Calculated properties

BaLaNiRuO6 in R3 | r2SCAN | average volume per atom 12 Å³ per atom
Li2HfTeO6 in R3 | r2SCAN | magnetic moment per atom 0.0 μB per atom
TaCoGa8 in Pm-3m | r2SCAN | density ρ 7.12 g/cm3 | cohesion energy 3.66 eV atom⁻¹ | DOS at EF 0.214 per eV per atom
CrMoO4F4 in Amm2 | r²SCAN+rVV10 | magnetic moment per atom 0.0 μB per atom
europium ruthenium antimonide EuRu4Sb12 in Im-3 | r2SCAN | density ρ 8.22 g/cm3 | E_compound − E_competing phases -15 meV per atom | cohesion energy 3.77 eV atom⁻¹ | DOS at EF 0.57 per eV per atom
BaMn2O3 in Immm, transition: Néel | r²SCAN linear response, mean field | T_N^MFA (linear response) 433 K
LiNi3O6 in C2/m | r²SCAN+U (remark: the magnetic order is undecided) | magnetic moment per atom 0.1 μB per atom
NiMnF6 in Fm-3m | PBE | largest local moment 2.49 μB | μ0M 0.53 T | energy advantage of parallel spin alignment over the best alternative arrangement 36 meV per magnetic atom [measured: NiMnF6 (phase not stated): saturation moment per atom = 0.569 μB (4.2 K)]
cobalt manganese tungsten oxide CoMn2WO6 in R3 | r²SCAN+U | theoretical Eg (direct) 2.19 eV
HCl3O5 in P1 | r²SCAN+D4 | density ρ 1.95 g/cm3
Ta4BTe in Cmcm | PBE | ΔEf -0.4 eV atom⁻¹
potassium manganese antimonide K5Mn6Sb6 in Cmm2 | PBE | largest local moment 3.79 μB | μ0M 0.00 T | abs((N_↑ − N_↓)/(N_↑ + N_↓)) at EF 0.0 % | energy advantage of parallel spin alignment over the best alternative arrangement -301 meV per magnetic atom
η-TiNi3 in P63/mmc, no spin | r2SCAN | density ρ 8.17 g/cm3 | cohesion energy 5.13 eV atom⁻¹ | DOS at EF 0.17 per eV per atom
YBO3 in R-3c | r²SCAN+U | ΔEf -3.4 eV atom⁻¹
intermetallic Ta3Nb2ReRu4 in R-3m | PBE | average volume per atom 16 Å³ per atom
zirconium rhodium hydride Zr2RhH2 in I4/mmm | r2SCAN | density ρ 7.57 g/cm3 | E_compound − E_competing phases 55 meV per atom | DOS at EF 0.63 per eV per atom